Calculated properties

We ran r²SCAN ΔSCF on a defect pair of a substitutional Y impurity at the Al site and interstitial H in α-Al₂O₃ (R-3c, rhombohedral) (charge -1, atom: Y with 1 H at 1.83 Å and 6 O at 2.10 to 2.27 Å, part of the defect) (remark: such values missed their lab check, which had only other elements) and found that its Y 3d BE shift referenced to the yttrium-on-aluminum defect with charge 0 is -1.55 eV, its initial-state contribution to the Y 3d core-level shift relative to substitutional Y on the Al site in charge state 0 is -1.38 eV and its final-state component of the Y 3d CLS (vs. Y_Al with q = 0) is -0.17 eV.